Simulation summary

We ran PBE+D4 on rocksalt rubidium fluoride (-3% biaxial strain in the (110) plane) and found that its ΔE vs. the undeformed cell is 6.745 meV/atom and its average of the two in-plane principal stresses (tension taken as positive) is -1.607 GPa.

When MgZnW2O8 (magnesium zinc tungsten oxide) [P2, no. 3] (+0.5% uniaxial strain along [001]) is calculated with PET-OMAD-S (machine-learned potential), the ΔE vs. the undeformed cell is 0.180 meV/atom and the σ (uniaxial, tension positive) is 1.025 GPa.

We ran GGA-PBEsol on Co4GeSi3 [R3] (+1.5% biaxial strain in the (0001) plane) and found that its ΔE vs. the undeformed cell is 6.195 meV/atom and its average of the two in-plane principal stresses (tension taken as positive) is 5.928 GPa.

When the Fe-Co-Ni compound Fe3CoNi8 [Pmmm, no. 47] (-2.25% biaxial strain in the (100) plane, other dimensions held) is calculated with MACE-MPA-0 (machine-learned potential), the ΔE vs. the undeformed cell is 17.55 meV/atom and the average of the two in-plane principal stresses (tension taken as positive) is -12.02 GPa.

When CeAgCuGe2 (cerium silver copper germanide) [I-4m2, no. 119] (+0.5% biaxial strain in the (001) plane) is calculated with PET-OMat-S (machine-learned potential), the ΔE vs. the undeformed cell is 0.353 meV/atom and the average of the two in-plane principal stresses (tension taken as positive) is 0.597 GPa.

When HfZr3O8 (hafnium zirconium oxide) [C222, no. 21] (+3% biaxial strain in the (100) plane, other dimensions held) is calculated with MACE-MPA-0 (machine-learned potential), the ΔE vs. the undeformed cell is 26.48 meV/atom and the average of the two in-plane principal stresses (tension taken as positive) is 9.114 GPa.

We ran rev-vdW-DF2 on hexagonal GST (-1% uniaxial strain along [11-20]) and found that its ΔE vs. the undeformed cell is 0.616 meV/atom and its σ (uniaxial, tension positive) is -0.653 GPa.

We ran SevenNet-l3i5+D3(BJ) (machine-learned potential) on CsCl-type rubidium bromide (+2.25% uniaxial strain along [110]) and found that its ΔE vs. the undeformed cell is 1.049 meV/atom and its σ (uniaxial, tension positive) is 0.419 GPa.

When Ta [Im-3m] (+1.5% biaxial strain in the (001) plane, other dimensions held) is calculated with PET-OMAD-S (machine-learned potential), the ΔE vs. the undeformed cell is 8.855 meV/atom and the average of the two in-plane principal stresses (tension taken as positive) is 5.195 GPa.

When Ga2Al4PAs5 [P3m1, no. 156] (+2.4% shear strain between [0001] and [1-100]) is calculated with GFN1-xTB (tight binding), the ΔE vs. the undeformed cell is 0.972 meV/atom and the τ is 0.579 GPa.

We ran revPBE on BST50 [P4/mmm, no. 123] (-2.4% biaxial strain in the (100) plane) and found that its ΔE vs. the undeformed cell is 15.47 meV/atom and its average of the two in-plane principal stresses (tension taken as positive) is -8.461 GPa.

We ran GGA-PBE on CaCdCo4O8 (calcium cadmium cobalt oxide) [F-43m, no. 216] (-2% biaxial strain in the (001) plane) and found that its ΔE vs. the undeformed cell is 3.340 meV/atom and its average of the two in-plane principal stresses (tension taken as positive) is -2.209 GPa.

We ran MEAM (force field) on the Fe-Co-Ni compound Fe2Co3Ni3 [P4mm, no. 99] (-1.5% uniaxial strain along [110]) and found that its ΔE vs. the undeformed cell is 2.180 meV/atom and its σ (uniaxial, tension positive) is -4.234 GPa.

When HgZnTe2 [P3m1] (+1.5% biaxial strain in the (0001) plane, other dimensions held) is calculated with DFT-LDA, the ΔE vs. the undeformed cell is 4.841 meV/atom and the average of the two in-plane principal stresses (tension taken as positive) is 1.617 GPa.

We ran GGA-PBE on a 2D slab of gallium selenide (+2.4% biaxial strain in its plane) and found that its ΔE vs. the undeformed cell is 8.436 meV/atom and its mean normal membrane stress (tension positive) is 1.850 N/m.

When Ti2SiGe [Pmmm] (-1.5% biaxial strain in the (001) plane) is calculated with PET-MAD-S 1.6 (machine-learned potential), the ΔE vs. the undeformed cell is 5.486 meV/atom and the average of the two in-plane principal stresses (tension taken as positive) is -4.018 GPa.

We ran SevenNet-l3i5 (machine-learned potential) on the Mg-Ag-Sn compound Mg2AgSn2 [I4_1/amd, no. 141] (+1.5% biaxial strain in the (100) plane) and found that its ΔE vs. the undeformed cell is 1.615 meV/atom and its average of the two in-plane principal stresses (tension taken as positive) is 0.715 GPa.

We ran SevenNet-l3i5 (machine-learned potential) on the Co-Pd-Ni compound Co2PdNi2 [R-3m, no. 166] (+1% biaxial strain in the (0001) plane) and found that its ΔE vs. the undeformed cell is 2.765 meV/atom and its average of the two in-plane principal stresses (tension taken as positive) is 3.647 GPa.

When cubic perovskite silver tantalate (-3% biaxial strain in the (001) plane, other dimensions held) is calculated with DFT-LDA, the ΔE vs. the undeformed cell is 45.92 meV/atom and the average of the two in-plane principal stresses (tension taken as positive) is -22.34 GPa.

When Cs2PbSnBr6 (cesium lead tin bromide) [P4/mmm, no. 123] (-2.4% biaxial strain in the (110) plane) is calculated with PET-OMat-S (machine-learned potential), the ΔE vs. the undeformed cell is 5.040 meV/atom and the average of the two in-plane principal stresses (tension taken as positive) is -0.825 GPa.

We ran PET-MAD-S 1.6 (machine-learned potential) on NbW4MoC6 (niobium tungsten molybdenum carbide) [P-6m2, no. 187] (-3% biaxial strain in the (0001) plane) and found that its ΔE vs. the undeformed cell is 40.06 meV/atom and its average of the two in-plane principal stresses (tension taken as positive) is -20.62 GPa.

When GeSi2 [P-3m1, no. 164] (-2.4% uniaxial strain along [1-100]) is calculated with PET-MAD-S 1.6 (machine-learned potential), the ΔE vs. the undeformed cell is 4.994 meV/atom and the σ (uniaxial, tension positive) is -3.211 GPa.

When FeSi-type osmium monosilicide [P2_13, no. 198] (-2% biaxial strain in the (111) plane) is calculated with GGA-PBEsol, the ΔE vs. the undeformed cell is 17.61 meV/atom and the average of the two in-plane principal stresses (tension taken as positive) is -10.58 GPa.

When C15b HfNi5 (-3% uniaxial strain along [110]) is calculated with SevenNet-0 (machine-learned potential), the ΔE vs. the undeformed cell is 6.802 meV/atom and the σ (uniaxial, tension positive) is -5.923 GPa.